Calculated properties

1. LaAlF6 (space group Fm-3m): DFT (r2SCAN) (remark: doubtful) directionally averaged hole effective mass (harmonic mean) 5.808 m₀
2. SrZn2P2 (space group P-3m1): SevenNet-0 (machine-learned potential) formation enthalpy -0.71 eV per atom